Formula	Symmetry	Functional	Result
Zn6TaZr2	#191	r²SCAN	nearest neighbours (Zn–Zn) 2.43 Å; nearest neighbours (Ta–Zn) 2.88 Å; nearest neighbours (Zr–Zn) 2.92 Å
Cu2Rh	#164	r²SCAN	nearest neighbours (Cu–Cu) 2.51 Å; nearest neighbours (Rh–Rh) 2.62 Å
In9Au11	#12	r²SCAN	nearest neighbours (Au–In) 2.71 Å; nearest neighbours (Au–Au) 2.77 Å
OsNaK3O6	#167	r²SCAN	nearest neighbours (Os–O) 1.86 Å; nearest neighbours (Na–O) 2.37 Å; nearest neighbours (K–O) 2.73 Å
Au4Pd2Ca	#139	r²SCAN	nearest neighbours (Pd–Pd) 2.70 Å; nearest neighbours (Au–Au) 2.78 Å; nearest neighbours (Ca–Au) 2.93 Å
MnLaCsTe3	#63	r2SCAN+rVV10	nearest neighbours (Mn–Te) 2.71 Å; nearest neighbours (La–Te) 3.20 Å; nearest neighbours (Cs–Te) 3.82 Å
CoErGe	#62	r²SCAN	nearest neighbours (Co–Ge) 2.44 Å; nearest neighbours (Er–Co) 2.82 Å
KVBrCl4	C2/m	r2SCAN+U+rVV10	nearest neighbours (V–Cl) 2.13 Å; nearest neighbours (V–Br) 2.53 Å; nearest neighbours (K–Cl) 3.10 Å
PtYLa2	#62	r²SCAN	nearest neighbours (Y–Pt) 2.85 Å; nearest neighbours (La–Pt) 3.00 Å
PdAgSbTe3	#62	r2SCAN+rVV10	nearest neighbours (Pd–Te) 2.64 Å; nearest neighbours (Ag–Te) 2.82 Å; nearest neighbours (Sb–Te) 2.94 Å
PtV12Ge3	#47	r²SCAN	nearest neighbours (V–V) 2.28 Å; nearest neighbours (V–Ge) 2.62 Å; nearest neighbours (V–Pt) 2.63 Å
GaAu4Ag2	#12	r²SCAN	nearest neighbours (Au–Ga) 2.62 Å; nearest neighbours (Ag–Au) 2.82 Å
InMgYSe3	#63	r2SCAN+rVV10	nearest neighbours (Mg–Se) 2.51 Å; nearest neighbours (Y–Se) 2.87 Å; nearest neighbours (In–Se) 3.25 Å
Zn2ScY2	#71	r²SCAN	nearest neighbours (Zn–Zn) 2.60 Å; nearest neighbours (Sc–Zn) 2.74 Å; nearest neighbours (Y–Zn) 3.05 Å
PaNaGeO5	#15	r²SCAN	nearest neighbours (Ge–O) 1.75 Å; nearest neighbours (Pa–O) 2.13 Å; nearest neighbours (Na–O) 2.34 Å
HfNa2Si2O7	#2	r²SCAN	nearest neighbours (Si–O) 1.60 Å; nearest neighbours (Hf–O) 2.04 Å; nearest neighbours (Na–O) 2.36 Å
BaCm(CO3)2F	#166	r²SCAN	nearest neighbours (C–O) 1.28 Å; nearest neighbours (Cm–F) 2.30 Å; nearest neighbours (Ba–O) 2.82 Å
Zn7NiY2	#115	r²SCAN	nearest neighbours (Zn–Zn) 2.43 Å; nearest neighbours (Ni–Zn) 2.44 Å; nearest neighbours (Y–Zn) 3.10 Å
Pd4Cu3BaO12	#204	r²SCAN	nearest neighbours (Cu–O) 1.87 Å; nearest neighbours (Pd–O) 2.05 Å; nearest neighbours (Ba–O) 2.76 Å
La6RhAg5	Cmmm	r²SCAN	nearest neighbours (La–Rh) 3.09 Å; nearest neighbours (La–Ag) 3.16 Å
C4H5ErN2O7S	#14	r2SCAN+rVV10	nearest neighbours (O–S) 1.46 Å; nearest neighbours (Er–O) 2.25 Å
VLuF6	#12	r2SCAN+U	nearest neighbours (V–F) 1.94 Å; nearest neighbours (Lu–F) 2.13 Å
Hg2PbFr3F9	#164	r²SCAN	nearest neighbours (Hg–F) 2.30 Å; nearest neighbours (Pb–F) 2.41 Å; nearest neighbours (Fr–F) 3.27 Å
Fe5Rh4Pt	P4/mmm	r²SCAN	nearest neighbours (Fe–Rh) 2.58 Å; nearest neighbours (Fe–Pt) 2.63 Å